rev-vdW-DF2 run on reaction CH2* → CH* + H* on Si-terminated ZrSi2(021) (axes c < a < b) finished: d(C–H) at the transition state for the bond being cleaved = 1.63 Å, magnitude of the TS imaginary frequency with the slab atoms held fixed = 1109 cm-1, net adsorbate charge at the transition state from Bader analysis = -1.51 e, ΔZPE‡ (forward) = -0.14 eV
HSE06 run on silicon (Si), substitutional palladium (Pd(Si)), using elemental reference phases for the atomic chemical potentials (remark: a hybrid suits this metal reservoir poorly; not checked against measurements) finished: E_form (EF at midgap) = 1.21 eV, stable charge state q at midgap EF = 0.00 e, formation energy in the 0 charge state with the Fermi level at the valence band maximum = 1.21 eV, formation energy in the -1 charge state with the Fermi level at the valence band maximum = 2.09 eV
LAK on r2SCAN geometries run on amorphous In-Ga-Zn oxide (In:Ga:Zn = 10:1:1), In atom (neighbours O at 2.01, 2.11, 2.11 and 2.19 Å; nearest metal In at 3.05 Å; 2.18 Å from the defect) with the most spin in its sphere at an O vacancy (charge +1; the missing O was bonded to 4 In; nearest metals In at 2.2 Å, In at 2.2 Å, In at 2.3 Å, In at 2.3 Å and In at 3.4 Å) (remark: a learned potential made the glass; it may ionize in a larger cell; this form is never the stable one in HSE06) finished: s-like net spin within the atom's PAW radius = 0.051 electrons, α minus β p-electron population in the atom's PAW sphere = 0.047 electrons, atomic d spin population ρd within the PAW radius = 0.006 electrons
HSE06 ΔSCF on r2SCAN geometries run on wurtzite GaN (P63mc), vacancy of Ga next to a vacancy of N, charge 0, atom: Ga with 3 N at 1.86 to 1.88 Å, 2.3 Å from the defect (remark: such values missed their lab check, which had only other elements) finished: Ga 2p core-level shift relative to the perfect crystal = 1.17 eV
LAK on r2SCAN geometries run on amorphous-phase InGaZnO4, O atom (bonded to 1 Ga and 2 Zn; to 2 Ga and 2 Zn without the defect; 3.12 Å from the defect) at an O vacancy (charge 0; the missing O was bonded to 1 In, 1 Ga and 2 Zn; nearest metals Ga at 1.8 Å, In at 2.3 Å, Zn at 2.5 Å, Zn at 2.5 Å and Zn at 3.2 Å) (remark: such values missed their lab check; a learned potential made the glass) finished: ¹⁷O C_Q = -3.80 MHz
PBEsol on rescaled r2SCAN geometries run on titanium disilicide (TiSi2) (No. 70), free-standing (001) slab, 1.7 nm thick,, 8-atomic-layer slab, current in the [1-10] direction at 300 K, axes chosen so that a < b < c (remark: not checked against measurements) finished: ballistic-limit G/W (chemical potential shift Δμ = -0.2 eV) = 10.1 G₀/nm, ballistic-limit G/W (chemical potential shift Δμ = -0.1 eV) = 10.1 G₀/nm, ballistic-limit G/W (chemical potential shift Δμ = +0.1 eV) = 11.8 G₀/nm, ballistic-limit G/W (chemical potential shift Δμ = +0.2 eV) = 13.0 G₀/nm
rev-vdW-DF2//r2SCAN+rVV10 run on amorphous Al2O3 with 7.2 OH per nm², reaction [CH3S]* + Mo(CO)6 → [CH3S]Mo(CO)5* + CO at a full inhibitor layer of methanethiol (bound by MeSH + OH* → CH3S* + H2O; 4.5 per nm²), less one molecule per cell,, 1.11 nm² cell (remark: not checked against measurements; one patch of a glass that a learned potential made; the slab has a lower form) finished: reaction energy before product desorption, relative to the separated reactants = -0.07 eV, ΔE_rxn (separated reactants → separated products) = 0.07 eV
RPBE ΔSCF on r2SCAN+rVV10 geometries run on Ru(0001)-p(2×2)-O (θ = 1/4, hcp sites), C atom (bonded to 3 H and C) of intact adsorbed EtCOOH, surface coverage 0.99 nm⁻² (remark: not checked against measurements; the hole is probably overscreened in this small cell) finished: binding-energy shift of the C 1s photoelectron peak, vacuum-referenced by adding the adsorbate-free surface's work function, relative to C attached to 3 H and one C in gas-phase propanoic acid = -0.66 eV
r2SCAN ΔSCF on r2SCAN+rVV10 geometries run on bare Mo(110), C atom (bonded to O and Ru, and to 3 Mo of the surface; one of 3 alike) of intact adsorbed tricarbonyl(1,3-cyclohexadiene)ruthenium, coverage 0.89 per nm² (remark: not checked against measurements) finished: core-level C 1s binding-energy shift (relative to C bonded to O and Ru in gaseous Ru(chd)(CO)3, after adding the adsorbate-free surface's work function) = -3.67 eV, initial-state part of the C 1s shift (relative to C bonded to O and Ru in gaseous Ru(chd)(CO)3, after adding the adsorbate-free surface's work function) = -0.19 eV, final-state (screening) part of the C 1s shift (relative to C bonded to O and Ru in gaseous Ru(chd)(CO)3, after adding the adsorbate-free surface's work function) = -3.48 eV
ωB97X-D3(BJ) run on the reactant complex of the gas-phase protolysis AlF3 + N2H4 → Al(NH2NH)F2 + HF, singlet finished: Al–F distance (bond broken in the reaction) = 1.67 Å, Mayer bond order of the reaction's scissile Al–F bond = 1.02, H–N distance (bond broken in the reaction) = 1.02 Å, Mayer bond order of the reaction's scissile H–N bond = 0.97, d(Al–N) for the bond formed by the reaction = 2.00 Å, Mayer bond order of the Al–N bond formed in the reaction = 0.63
ωB97M-V/SMD//B3LYP-D4 run on the aqueous cleavage of the Si-O bond of Si(OSi(OH)3)2(OH)-OSi(OH)3 (a cluster model of SiO2) by OH⁻, 3 further explicit waters, etchant at 1 mol/L, an alternative to the lowest path found, associative path (remark: this method missed its lab check) finished: Δ‡G at 25 °C (greatest increase from the reactants or any preceding local minimum) = 72.3 kJ mol⁻¹
LAK on r2SCAN geometries run on Sn-doped β-Ga2O3 (C2/m, 2.5% of Ga sites substituted, 9.5×10²⁰ cm⁻³), neutral dopant in a periodic supercell, site coordinated by 6 O, undoped r2SCAN lattice parameters, without SOC (remark: not checked against measurements) finished: free-electron count per dopant = 1
r²SCAN run on Sc-doped wurtzite AlN with Sc on 33.3% of cation sites, (0001) film, -3% biaxial strain, one Al32Sc16N48 SQS (remark: the same calculation in r2SCAN+rVV10 missed its lab check) finished: thickness-extensional coupling factor squared, k_t² = 6.4 %
r2SCAN+rVV10 with HSE06 band edges run on tungstenite (tungsten disulfide) (No. 194), antimony dopant on a tungsten site (Sb(W)) (remark: this method missed its lab check on levels) finished: zero-phonon line for electron capture in charge state 0 = 1.24 eV, relaxation energy E_rel (electron capture, initial charge 0) = 0.04 eV, emission FWHM at 300 K for electron capture in charge state 0 = 0.11 eV
HSE06 on r2SCAN geometries run on amorphous In-Ga-Zn oxide (In:Ga:Zn = 2:1:1), O atom (of a hydroxyl; neighbours Ga at 2.02 Å (which has 3 O), In at 2.19 Å (5 O), In at 2.29 Å (7 O); H at 1.043 Å; 1.04 Å from the defect) at interstitial H (charge -1; as a hydroxyl; nearest metals Ga at 2.4 Å, In at 2.7 Å, In at 2.7 Å, In at 2.8 Å and In at 2.8 Å) (remark: such values missed their lab check; a learned potential made the glass; metals trap two of the electrons, and in HSE06 such forms are almost never as stable as charge +1) finished: ¹⁷O C_Q = 3.15 MHz, asymmetry parameter of the nuclear quadrupole interaction = 0.60
HSE06 on r2SCAN geometries run on amorphous Ga-Zn mixed oxide with a molar Ga-to-Zn ratio of 1:1, Zn atom (bonded to 4 O; 3.70 Å from the defect) at an O vacancy holding two H (charge +2; as one H on metal and a hydroxyl; the missing O was bonded to 2 Ga and 1 Zn; nearest metals Ga at 1.7 Å, Ga at 2.1 Å, Zn at 2.2 Å, Zn at 3.3 Å and Zn at 3.5 Å) (remark: such values missed their lab check; a learned potential made the glass) finished: C_Q(⁶⁷Zn) = 24.3 MHz
r²SCAN run on O at the metal/ceramic-type coincidence boundary joining Ir(111) to the Si-terminated (111) face of 3C-SiC, 1 solute per 0.77 nm², 4:3 surface unit cell match, twist angle 30°, SiC strain 1.9% and 1.9% (remark: not checked against measurements; an idealized interface, with no sites tried inside the SiC) finished: E_seg,min (from a bulk Ir substitutional site, negative if bound) = -2.44 eV
ωB97M-V/SMD//B3LYP-D4 with no outer waters run on aqueous conversion of [Cd(C5H7O2)(H2O)5]⁺ (pentagonal bipyramidal, singlet, ligand bound by 2 carbonyl O) to [Cd(C5H7O2)(H2O)4]⁺ (octahedral, singlet, ligand bound by 2 carbonyl O), balanced by liquid water; ligand, in any protonation state: acetylacetonate (remark: not checked against measurements) finished: ΔG°(25 °C) = -19.8 kJ mol⁻¹
transition-state theory on optB88-vdW//r2SCAN+rVV10 run on clean Cu(111) surface, tetrakis(dimethylamido)hafnium adsorbed on a full inhibitor layer of thiophene (bound by thiophene → C4H3S* + ½ H2; 4.7 per nm²), 1.48 nm² periodic slab model (remark: not checked against measurements; with estimated vibrations) finished: decadic logarithm of the molecular desorption rate constant in s⁻¹ at 150 °C = 11.8
HSE06 on r2SCAN geometries run on amorphous-phase Ga2O3, Ga atom (neighbours O at 1.81, 1.86, 1.86 and 1.86 Å; nearest metal Ga at 2.78 Å; 4.67 Å from the defect) at an O vacancy (charge +1; the missing O was bonded to 3 Ga; nearest metals Ga at 1.7 Å, Ga at 2.5 Å, Ga at 2.6 Å, Ga at 3.6 Å and Ga at 3.6 Å) (remark: not checked against measurements; a learned potential made the glass; this method's Ga and In couplings were 30 to 70% too small in two measured radicals; the isotropic part lacks core polarization; this form is never the stable one in HSE06) finished: Ga-69 isotropic HFCC = 42.8 MHz, ⁶⁹Ga hyperfine tensor eigenvalue closest to zero = 40.6 MHz, ⁶⁹Ga hyperfine coupling Ayy (intermediate-magnitude principal value) = 40.7 MHz, principal ⁶⁹Ga hyperfine coupling constant of largest magnitude = 47.0 MHz
HSE06 run on β-silicon nitride (No. 176), sulfur dopant on a nitrogen site (S(N)), N site with Si coordination number 3 and average bond distance 1.73 Å, supercell moment 0 μB for charge +1, 1 μB for charge 0 (remark: one charge is never the lowest (negative U); one vibration describes it poorly; such values missed their lab check) finished: Huang–Rhys factor on the q = +1 potential energy surface, starting from the q = 0 structure = 57, effective phonon frequency ħΩ for charge state +1 in the +1/0 configuration coordinate diagram = 45 meV, effective phonon frequency ħΩ for charge state 0 in the +1/0 configuration coordinate diagram = 36 meV, PL band width W(0 K) for hole capture by the 0 state = 0.60 eV
r2SCAN ΔSCF on r2SCAN+rVV10 geometries run on OH-terminated m-HfO2(-111) (terminal OH: 2.3 nm⁻², bridging OH: 2.3 nm⁻²), surface O atom (bonded to H and 2 Hf; 0.3 Å below the adsorbate-free surface's top heavy atom) beside intact adsorbed NMe3, surface coverage 0.76 nm⁻² (remark: its lab check passed, but had no case like this) finished: O 1s binding energy (referenced to the vacuum level of the adsorbate-free surface, calibrated to one measured line) = 536.37 eV, O 1s CLS relative to the substrate component = 1.16 eV, O 1s XPS shift due to initial-state effects, measured from the substrate's own peak = 0.23 eV, screening component of the substrate-referenced oxygen 1s binding-energy shift = 0.93 eV
LAK run on Al2Ge2La (No. 164), r2SCAN lattice parameters and atomic positions finished: areal ballistic conductance for transport normal to the (0001) plane = 0.170 ×10¹⁵ S/m², areal ballistic conductance for transport normal to the (10-10) plane = 0.484 ×10¹⁵ S/m², areal ballistic conductance for transport normal to the (11-20) plane = 0.486 ×10¹⁵ S/m², areal ballistic conductance for transport normal to the (10-11) plane = 0.434 ×10¹⁵ S/m²
ωB97M-V without VV10//ωB97X-D3(BJ) run on gaseous Me2NNH2, name: 1,1-dimethylhydrazine finished: μ = 1.59 D, mean static electronic polarizability volume α′ = 7.16 Å³